1. Al$_{5}$CuRh$_{4}$ [P4/mmm]: rev-vdW-DF2 mean density of states in a window of roughly ±0.2 eV centred on E$_{F}$ 0.244 states/eV per atom
2. Co$_{3}$PdSiGe$_{3}$ [Cm], biaxially strained by -1.6% in the (100) plane: HSE06 mean density of states in a window of roughly ±0.2 eV centred on E$_{F}$ 0.256 states/eV per atom, strain-induced change in total energy 4.904 meV per atom, average of the two in-plane principal stresses (tension taken as positive) -3.821 GPa
3. Ta3NbO10 [P1]: HSE06 computed bandgap 4.44 eV
4. CuNaS [Cmcm]: MACE-MPA-0 (machine-learned potential) Hill shear modulus 18.11 GPa, VRH Young's modulus 47.12 GPa, Γ-point frequency of the computational cell's topmost phonon branch 310.3 cm^-1, VRH Poisson's ratio 0.301, longitudinal sound velocity v$_{l}$ (polycrystalline) 4.258 km s⁻¹, shear sound speed (polycrystalline) 2.273 km s⁻¹